First-principles data

r²SCAN gives HgAg2P8 (space group P21/c) a shear modulus G of 26 GPa and an elastic modulus of 68 GPa. r²SCAN predicts that MnSiN2 (space group Pca21) has a formation enthalpy of -1.04 eV atom⁻¹. anisotropic Eliashberg theory in PBEsol, with spin-orbit coupling gives TcNb9Hf2 (space group Pmm2) an anisotropic Eliashberg Tc with SOC of 12.8 K. r²SCAN predicts that the (31-2) surface of Y4TaN5 (space group C2/m) has a WF of 1.66 eV. r²SCAN gives the (100) face of Tc5Si3 (space group I4/mcm) an E_surf of 2.32 J/m^2. r²SCAN predicts that the (010) face of PtCo5 (space group Cmmm) has an E_surf of 2.19 J/m^2. r2SCAN+D4 predicts that TaNbSi4P8 (space group Pm) has a total magnetic moment per atom of 0.00 μ_B/atom. r²SCAN predicts that InNi2O4 (space group Fd-3m) has a D_calc of 6.43 g/cm3, a formation energy with respect to competing phases of 63 meV per atom, an atomization energy per atom of 4.63 eV atom⁻¹ and an electronic DOS g(EF) of 0.45 per eV per atom. r²SCAN predicts that Heusler Ru2TaGa (space group Fm-3m) has a total magnetic moment per atom of 0.00 μ_B/atom. r²SCAN gives the (001) face of PbZnP8 (space group P4/nmm) an ionization energy of 4.32 eV. r2SCAN+D4 gives Tm2CdO2Cl4 (space group P-3m1) (remark: 4f moments left out) a total magnetic moment per atom of 0.00 μ_B/atom. Meep, on r2SCAN gives IrGe (space group Pnma) (gap: HSE06) a two-pitch best-focus delta of the mask of 5.0 nm and a contrast for dense lines and spaces on the mask of 96.3 %. r²SCAN predicts that ZnCo3S4 (space group I-42m) (temperature: 300) (remark: without scattering by spins) has a lattice thermal conductivity along the most conductive direction at 300 K (BTE, r2SCAN) of 43.25 W/mK, a lattice contribution to the thermal conductivity at 300 K (directional average, single isotope per element, r2SCAN + BTE) of 44.90 W/mK, a BTE-calculated LTC along the a axis at 300 K using r2SCAN of 43.25 W/mK, a b-axis κl at T = 300 K obtained by solving the BTE with the r²SCAN functional of 43.25 W/mK and a phonon thermal conductivity along the c axis at 300 K from r2SCAN Boltzmann transport calculations of 40.80 W/mK. r²SCAN gives CuOs5V3Ge (space group R3m) a theoretical bandgap of 0.00 eV. r²SCAN predicts that Ir4Pd4Ge (space group I4/mmm) has a bulk modulus B0 of 257 GPa. HSE06 gives HgInSbTe (space group I212121) a theoretical direct band gap of 0.17 eV. MPB, on r2SCAN with the gap of G₀W₀@r2SCAN gives zircon-type HfSiO4 (gap: G0W0) a shortest wavelength with anomalous dispersion in a waveguide of 479 nm. AMSET without the carriers' screening of phonons (r2SCAN's bands fitted to HSE06's, with spin-orbit coupling) predicts that Bi2In4S9 (space group P21/m) has a μe (AMSET, 900 K) of 2 cm²/(V s), an n-type PF_max at 900 K calculated with AMSET of 2.5 μW/(cm K²), an AMSET-predicted Seebeck coefficient α at 900 K for 10¹⁹ cm⁻³ electron doping of -446 uV/K, a peak n-type ZT at 900 K with an assumed lattice thermal conductivity of 0.21, an AMSET-calculated n-type mobility at 900 K along the axis with the second-highest mobility of 1 cm²/(V s) and an inverse electron lifetime due to polar phonons in the impurity-free crystal at 900 K of 570.3 per ps. r²SCAN predicts that Ni2Pd3 (space group I4/mmm) has a largest site-resolved magnetic moment of 1.03 μ_B, a magnetisation μ0M of 0.51 T, a magnitude of the spin polarization at the Fermi level of 77 % and an energy advantage of parallel spin alignment over the best alternative arrangement of 10 meV per magnetic atom. r2SCAN+rVV10 gives the (102) surface of CdZnAs4 (space group Pc) an E_surf of 0.64 J/m^2. r²SCAN gives Al4CuTiScSi (space group Pmm2) a bulk modulus B0 of 110 GPa. r²SCAN gives CuReSc2 (space group Fm-3m) a volume per atom of 16.8 Å^3/atom. r2SCAN+rVV10 predicts that ZrIn2 (space group I41/amd) has a shear modulus G of 53 GPa and an elastic modulus of 134 GPa. r²SCAN gives marcasite-type RuSb2 (space group Pnnm) a shear modulus G of 88 GPa and an elastic modulus of 215 GPa. HSE06 predicts that Fe2Ca5N4 (space group P4/ncc) has a theoretical bandgap of 0.94 eV. r²SCAN predicts that LiSi7B6 (space group Cmce) has a D_calc of 2.31 g/cm3, a formation energy with respect to competing phases of 58 meV per atom and an atomization energy per atom of 5.17 eV atom⁻¹. r²SCAN predicts that the (100) face of ZnFe (space group P4/mmm) has an E_surf of 1.99 J/m^2. r2SCAN+rVV10 gives ordered SiAs0.5P0.5 (space group R3m) a shear modulus G of 30 GPa and an elastic modulus of 72 GPa. TASK predicts that Hf3OS5 (space group P21/m) has a theoretical bandgap of 2.08 eV. r²SCAN gives UMgLi3O4N (space group Cm) a total magnetic moment per atom of 0.00 μ_B/atom. r2SCAN+U gives VMgLaO5 (space group P21/c) a theoretical direct band gap of 3.54 eV. r²SCAN gives 4H-GaN (space group P63mc) a D_calc of 6.11 g/cm3, a formation energy with respect to competing phases of -642 meV per atom and an atomization energy per atom of 4.46 eV atom⁻¹. In experiments on GaN (wurtzite, P63mc), the cohesive energy is 4.48 eV per atom. In experiments on GaN (zincblende, wurtzite), the density is 6.1 g/cm³ (300 K).